DFT results

(101) surface of α-cristobalite SiO$_2$ with a single-silanol density of 4.9 nm⁻², Cl atom (bonded to Nb; Cl-Nb 2.26 Å) of intact adsorbed NbCl5, coverage 0.61 per nm² by HSE06 ΔSCF on r2SCAN+rVV10 geometries (remark: not checked against measurements) -> Cl 2p3/2 BE relative to that of Cl bound to Nb in NbCl$_5$ vapor (2.27 Å from the adjacent heavy atom) -0.79 eV
pristine (0001) facet of α-phase Al$_2$O$_3$, Cl atom (in Cl4Nb; bonded to Nb, and to Al of the surface; one of 2 alike) of reacted NbCl5 (split into Cl4Nb (on Al and O) and Cl (on Al)), coverage 0.73 per nm² by PBEsol ΔSCF on r2SCAN+rVV10 geometries (remark: not checked against measurements; other products may be lower) -> Cl 2p3/2 XPS chemical shift from gas-phase NbCl$_5$ (reference averaged over its chemically distinct Cl atoms bonded to Nb) -1.34 eV